Computed values

Formula; Symmetry; Case; Method; Remark; Result
CuPd2In; Fm-3m; -; r²SCAN; -; cell volume per atom 15 Å³ per atom
LaCo3Pd2; #65; uniaxially strained by -3% along [010], zero transverse strain; r²SCAN; -; net magnetization 0.8 μB/atom
Na3AgBr3I; #8; -; r²SCAN; -; electron band mass 0.38 mₑ
ordered GeS1.5Se0.5; #6; +1% (100) biaxial strain; rVV10; -; lowest zone-centre optic mode frequency (negative when imaginary) 83.72 cm^-1
ordered In0.375Ga0.625Se0.625S0.375; #156; +1.5% (0001) biaxial strain, out-of-plane dimension fixed; r²SCAN+rVV10; -; calculated minimum vertical band gap 0.972 eV
ordered Mg0.4Zn0.6S0.2Se0.8; #160; +1.6% (10-10) biaxial strain; PBEsol; -; "strain energy per atom 3.586 meV atom⁻¹; half-trace of the in-plane stress tensor (compression negative) 1.538 GPa"
ordered ZnS0.25Se0.25Te0.5; #121; -; vdW-DF3-opt1; -; cell volume per atom 24 Å³ per atom
SrAl4S7; #15; uniaxially strained by +2% along [010], zero transverse strain; r²SCAN; -; calculated Eg 3.3 eV
La2Cu; #166; -; PBEsol; -; "ρλ figure of merit for basal-plane transport 13.06 10⁻¹⁶ Ω m²; ρλ along the c-axis 9.026 10⁻¹⁶ Ω m²"
W4SeTe7; Cm; +1.6% uniaxial strain along [001], other dimensions held; optB88-vdW; -; calculated Eg 0.7 eV
ditin trioxide (Sn2O3); #12; +1% (001) biaxial strain; HSE06+D3(BJ); -; calculated Eg 2.0 eV
Ti2WIn; #123; uniaxially strained by +3% along [110], zero transverse strain; optB86b-vdW; -; "electronic density of states near the Fermi level (within about 0.2 eV) 0.684 states/eV per atom; Fermi velocity averaged over the Fermi surface 3.176 10⁵ m/s; strain energy per atom 11.65 meV atom⁻¹; σ (uniaxial, tension positive) 7.146 GPa"
ordered In0.25Ga0.5Al0.25As; #25; +0.8% (001) biaxial strain; r²SCANh; -; calculated Eg 1.3 eV
Sc3InS6; R3; -; MACE-MPA-0 (machine-learned potential); -; formation energy -1.5 eV/atom
B4P2BiSb; #115; -; optB86b-vdW; -; calculated Eg 0.2 eV
IrRh; #187; -; HSE06; without LO-TO splitting; highest phonon wavenumber at q = 0 (without LO–TO splitting) 209 cm^-1